Li2SiH4Cl2 [P3] | r2SCAN+rVV10 | calculated ΔE (lowest direct gap − fundamental gap, free-standing 1L): 0.01 eV | depth of the highest occupied state below the vacuum level in an isolated layer: 7.61 eV | work function difference ΔΦ between the two faces of a free-standing layer: 0.47 eV | calculated band gap increase from bulk to freestanding monolayer: 0.30 eV | areal magnetization of an isolated monolayer: 0 μB per nm²
Na3CuZn2As3 (sodium copper zinc arsenide) [P-62m] | r2SCAN+rVV10 | shear modulus: 19 GPa | E: 50 GPa
K2MgGeO4 [I-4] | r2SCAN+U | cell volume per atom: 15.4 Å³ per atom
MgPtAu2O4 (magnesium platinum gold oxide) [P2/m] | DFT-r2SCAN | heat of formation: -1.03 eV per atom
LaBiN2 (lanthanum bismuth nitride) [C2/c] | DFT-r2SCAN | cell volume per atom: 18.2 Å³ per atom
HBr phase III | r2SCAN+rVV10 | magnetic moment per atom: 0.00 μB/atom
K2SnSb2Te6 [P-31m] | DFT-r2SCAN | calculated density: 4.84 g/cc | energy relative to competing phases: 38 meV atom⁻¹ | cohesive energy per atom: 2.63 eV per atom | DOS(E_F): 0.22 per eV per atom
BeGa2Se4 [I-4] | DFT-PBE | calculated density: 4.79 g/cc | energy relative to competing phases: -4 meV atom⁻¹ | cohesive energy per atom: 3.43 eV per atom
CeOs4B4 (cerium osmium boride) [P42/n] | DFT-r2SCAN | bulk modulus: 272 GPa
LuAsO4 [I41/amd] | r2SCANh | heat of formation: -2.60 eV per atom
Cs2ThO3 (cesium thorium oxide) [P63/mcm] | DFT-r2SCAN | calculated density: 6.43 g/cc | energy relative to competing phases: 110 meV atom⁻¹ | cohesive energy per atom: 5.21 eV per atom [measured: Cs2ThO3 (cubic): density 6.349 g/cm³ (theoretical (X-ray) density)]
MnFeCo2P4 (manganese iron cobalt phosphide) [Pmc21] | DFT-r2SCAN | magnetic moment per atom: 0.17 μB/atom